Calculated properties

HISS gives a Si dangling bond (backed by three N) with P in place of the Si near the interface of Si3N4 on the polar faces of GaN (1.0 Å deep in a-Si3N4 on N-face GaN (000-1), interface 2) (remark: one site in one model; the glass itself may hold the carrier; the same calculation in HSE06 missed its lab check) an E(0/-1) − E_V, with E_V of GaN of 3.46 eV.
hybrid DFT (HSE06) gives an O vacancy with added H near the interface of SiO2 on the polar faces of GaN (0.7 Å deep in a-SiO2 on Ga-face GaN (0001), interface 1) (remark: one site in one model; includes a wider rearrangement of the stack; this method missed its lab check) an E(+1/-1) − E_V, with E_V of GaN of 2.60 eV.
hybrid DFT (HSE06) predicts that an N vacancy with added H near the interface of pseudomorphic Al0.25Ga0.75N on GaN(0001) (1.6 Å into the GaN from interface 1, the Ga face, (0001), of GaN against Al0.25Ga0.75N) (remark: one site in one model; the passivant doesn't stay bonded at the defect; this method missed its lab check) has an E(+2/0) − E_V, with E_V of GaN of 2.29 eV.
hybrid DFT (HSE06) gives nitrogen vacancy (V_N) in the vicinity of the Al2O3/GaN(0001) interface (1.5 Å inside GaN from its Ga-polar (0001) interface with Al2O3 (interface 1), bonded to 4 Ga) (remark: one site in one model; a metastable level; this method missed its lab check) an E(0/-1) − E_V, with E_V of GaN of 2.74 eV, an E_C − E_t (0/-1, GaN) of 0.47 eV, a thermodynamic charge-state transition energy (0/-1) measured from the valence band top of amorphous Al2O3 of 3.15 eV and a separation between the amorphous Al2O3 conduction-band edge and the 0/-1 trap level, E_C − E_t of 2.29 eV.
HISS predicts that a Ga dangling bond (backed by three N) near the interface of HfO2 on GaN(0001) (0.7 Å into the GaN from interface 1, the Ga face, (0001), of GaN against HfO2) (remark: one site in one model; the same calculation in HSE06 failed its lab check on Si and SiC) has an E(+1/0) − E_V, with E_V of GaN of 3.35 eV and an E(0/-1) − E_V, with E_V of GaN of 3.85 eV.
HISS gives Ga vacancy near the interface of coherently strained Al0.5Ga0.5N on GaN(0001) (GaN (000-1) N-face against Al0.5Ga0.5N, interface 2, 6.0 Å into Al0.5Ga0.5N, site bonded to 4 N) (remark: one site in one model; the defect moves or rebonds away from this site; the same calculation in HSE06 missed its lab check) an E(+3/0) − E_V, with E_V of GaN of 0.74 eV.